Calculated properties

Q: What does r2SCAN+rVV10, against HSE06's band edges give for a vanadium dopant on a Ga site in CuGaTeSe in I2$_{1}$2$_{1}$2$_{1}$?
A: The acceptor ionisation energy (E$_{A}$ − E$_{V}$) is 1.11 eV and the depth of the deepest CTL from the closest band edge is 0.12 eV.